First-principles data

Crystal & Space group & Functional & Remark & Result \\
\hline
GdYH2O2 & I-42d & r2SCAN & - & site magnetic moment (max.) 6.86 Bohr magnetons; magnetisation μ$_{0M}$ 0.00 T; lowest energy among non-FM spin configurations, referenced to FM -3 meV per magnetic atom \\
LiNiCrP$_2$O$_8$ & Pmn2$_1$, #31 & r2SCAN+U & - & site magnetic moment (max.) 2.43 Bohr magnetons; magnetisation μ$_{0M}$ 0.00 T; lowest energy among non-FM spin configurations, referenced to FM -6 meV per magnetic atom \\
MnCd$_2$RbCsTe$_4$ & Ima2, #46 & r2SCAN+rVV10 & - & site magnetic moment (max.) 4.36 Bohr magnetons; magnetisation μ$_{0M}$ 0.00 T; lowest energy among non-FM spin configurations, referenced to FM -6 meV per magnetic atom \\
Pd$_2$CuO$_3$ & Cccm, #66 & r2SCAN+rVV10 & - & site magnetic moment (max.) 0.57 Bohr magnetons; magnetisation μ$_{0M}$ 0.00 T; lowest energy among non-FM spin configurations, referenced to FM -53 meV per magnetic atom \\
Ba2NiTeO6 & Fm-3m & r2SCAN+U & - & site magnetic moment (max.) 1.73 Bohr magnetons; magnetisation μ$_{0M}$ 0.00 T; lowest energy among non-FM spin configurations, referenced to FM -25 meV per magnetic atom \\
lithium hexafluoromanganate(IV) (Li$_2$MnF$_6$) & R3, #146 & r2SCAN+U & the magnetic order is undecided & site magnetic moment (max.) 2.49 Bohr magnetons; magnetisation μ$_{0M}$ 0.37 T; lowest energy among non-FM spin configurations, referenced to FM 0.0 meV per magnetic atom \\
Ni$_4$O$_5$ & I4/m, #87 & r2SCAN & - & site magnetic moment (max.) 1.28 Bohr magnetons; magnetisation μ$_{0M}$ 0.00 T; absolute spin polarisation at the Fermi level 0.00 %; lowest energy among non-FM spin configurations, referenced to FM -54 meV per magnetic atom \\
TaVO4 & I41md & r2SCAN+U & - & site magnetic moment (max.) 1.54 Bohr magnetons; magnetisation μ$_{0M}$ 0.00 T; lowest energy among non-FM spin configurations, referenced to FM -17.8 meV per magnetic atom \\
PtFe$_2$MgO$_6$ & R3, #146 & r2SCAN+U & - & site magnetic moment (max.) 3.94 Bohr magnetons; magnetisation μ$_{0M}$ 0.00 T; lowest energy among non-FM spin configurations, referenced to FM -142 meV per magnetic atom \\
alpha-manganese monoselenide & Fm$\bar{3}$m, #225 & r2SCAN+U & - & site magnetic moment (max.) 4.49 Bohr magnetons; magnetisation μ$_{0M}$ 0.00 T; lowest energy among non-FM spin configurations, referenced to FM -43 meV per magnetic atom \\
Mo$_2$La$_5$O$_{12}$ & C2, #5 & r2SCAN+U & - & site magnetic moment (max.) 1.04 Bohr magnetons; magnetisation μ$_{0M}$ 0.00 T \\
Ca2AgNi2V2O8(AsO4) & P21/c & r2SCAN+U & - & site magnetic moment (max.) 1.71 Bohr magnetons; magnetisation μ$_{0M}$ 0.00 T; lowest energy among non-FM spin configurations, referenced to FM -7 meV per magnetic atom \\